Calculated properties

At the r2SCAN molecular dynamics level, one impact of a neutral 25 eV Ar atom on α-quartz SiO<sub>2</sub>(0001) slab carrying 9.7 geminal silanols per nm², onto which 5.6 HCl per nm² were placed (normal incidence, aimed 0.1 Å from the highest Si atom, on a line passing 1.22 Å from an Cl 0.6 Å above the top and 0.10 Å from an Si 1.1 Å below the top, slab at 0 K) (remark: one trajectory, not a mean) shows an Ar projectile depth at deepest penetration (from the topmost host atom, positive downward) of -0.39 Å, a nearest approach of the impinging particle to any chlorine atom of 1.87 Å, a nearest approach of the impinging particle to any hydrogen atom of 1.77 Å, a nearest approach of the impinging particle to any oxygen atom of 1.90 Å and a nearest approach of the impinging particle to any silicon atom of 2.15 Å. At the r2SCAN molecular dynamics level, one impact of a neutral 15 eV Ar atom on initially clean W(110) carrying 14.2 O per square nanometre (incident along the normal, aimed at a point 0.1 Å from the middle of the widest gap between the top atoms, on a line that passes 1.47 Å from O 1.2 Å above the top and 1.59 Å from O 1.2 Å above the top, slab at 0 K) (remark: one trajectory, not a mean) shows an Ar projectile depth at deepest penetration (from the topmost host atom, positive downward) of -1.64 Å, a nearest approach of the impinging particle to any oxygen atom of 1.96 Å, a nearest approach of the impinging particle to any tungsten atom of 2.05 Å, a largest kinetic energy acquired by a recoiling W atom of the target of 0.77 eV and a largest kinetic energy acquired by a recoiling O atom of the target of 1.27 eV.